First-principles data

compound	system	functional	remark	result
gaseous InMe2(iPr)	name: isopropyldimethylindium	G0W0@ωB97X-D3(BJ)//ωB97X-D3(BJ)	not checked against measurements	electron binding energy of occupied level 14, numbered downward from the highest with degenerate levels taken together 24.5 eV
gaseous GaMe2(NHtBu)	name: (tert-butylamido)dimethylgallium	G0W0@ωB97X-D3(BJ)//ωB97X-D3(BJ)	not checked against measurements	electron binding energy of occupied level 14, numbered downward from the highest with degenerate levels taken together 18.2 eV; electron binding energy of occupied level 15, numbered downward from the highest with degenerate levels taken together 21.7 eV; electron binding energy of occupied level 16, numbered downward from the highest with degenerate levels taken together 22.2 eV; electron binding energy of occupied level 17, numbered downward from the highest with degenerate levels taken together 23.6 eV; electron binding energy of occupied level 18, numbered downward from the highest with degenerate levels taken together 25.2 eV; electron binding energy of occupied level 19, numbered downward from the highest with degenerate levels taken together 25.3 eV
gaseous InMe2(hfac)	name: (hexafluoroacetylacetonato)dimethylindium	G0W0@ωB97X-D3(BJ)//ωB97X-D3(BJ)	not checked against measurements	electron binding energy of occupied level 14, numbered downward from the highest with degenerate levels taken together 17.0 eV; electron binding energy of occupied level 15, numbered downward from the highest with degenerate levels taken together 17.0 eV; electron binding energy of occupied level 16, numbered downward from the highest with degenerate levels taken together 17.1 eV; electron binding energy of occupied level 17, numbered downward from the highest with degenerate levels taken together 18.4 eV; electron binding energy of occupied level 18, numbered downward from the highest with degenerate levels taken together 18.6 eV; electron binding energy of occupied level 19, numbered downward from the highest with degenerate levels taken together 20.5 eV